First-principles data

With derived from HSE06 and from an estimate of the branch point (r2SCAN), we obtain for MgCd2S3 [Cmc21] a shifted height of the branch point above the valence-band top of 2.119 eV.
Calculations on Fm-3m GeTe(110) on R-3c LaAlO3(11-20) with r2SCAN+rVV10 with HSE06 band edges yield a valence offset (film less substrate) of 3.56 eV and a conduction offset (film less substrate) of -1.40 eV.
With r2SCAN+rVV10 with HSE06 band edges, we obtain for Ni(111) on La2SiO5(−101) (X1 oxyorthosilicate structure) an electron barrier of 2.83 eV.
With r2SCAN+rVV10, we obtain for P-3m1 Hf2N2S(01-11) on Fm-3m MgS(100) a work of separation of 1.31 J/m², a shortest distance across of 2.08 Å and an interface dipole of 0.955 eV.
Calculations on Rh(111) on LiF(001) (rock salt structure) with r2SCAN+rVV10 with HSE06 band edges yield an electron barrier of 6.86 eV.
With r2SCAN+rVV10, we obtain for the tetragonal HfH2(101)/hexagonal AlN(11-20) interface a shortest distance across of 2.10 Å and an interface dipole of 0.176 eV.
Calculations on tetragonal TeO2(101) on a rhombohedral AgInO2(01-12) substrate with r2SCAN+rVV10 with HSE06 band edges yield a valence offset (film less substrate) of -0.880 eV and a conduction offset (film less substrate) of 1.63 eV.
Calculations on amorphous Si0.8P0.2O2.1 on 4H-SiC with r2SCAN with hybrid band edges (remark: a learned potential made the glass) yield a hole barrier of 2.48 eV.
With r2SCAN+rVV10, we obtain for Ru(0001) on SnO2-ended BaSnO3(001) (cubic perovskite structure) a spacing of 2.20 Å.
Calculations on P4/nmm CaHCl(001) on I4/mmm La2O2Te(102) with r2SCAN+rVV10 with HSE06 band edges yield a valence offset (film less substrate) of -3.46 eV and a conduction offset (film less substrate) of -1.15 eV.
Calculations on cubic KMgF3(110) on a cubic Ge(110) substrate, fit 2 with r2SCAN+rVV10 with HSE06 band edges yield a valence offset (film less substrate) of -7.03 eV and a conduction offset (film less substrate) of 2.09 eV.
Calculations on NaLa2(CO3)3F [P-6m2, #187] with DFT-r2SCAN yield a density of 4.26 g/cm³, an energy above competing phases of -6 meV/atom and a cohesive energy of 6.19 eV/atom.